DFT results

At the DFT (PBEsol) level, triclinic VNbCaO₆ (P1) shows a heat of formation of -2.8 eV/atom.